Calculated properties

| Formula | Space group | Case | Method | Result |
|---|---|---|---|---|
| CuAlSSe(010) slab | Cc, monoclinic | film thickness 7.6 Å | DFT (r2SCAN) | ionization potential (IP) 5.56 eV |
| CuZn₂Al(100) slab | I4/mmm, tetragonal | film thickness 3.8 Å | DFT (PBEsol) | surface formation energy 1.24 J m⁻² |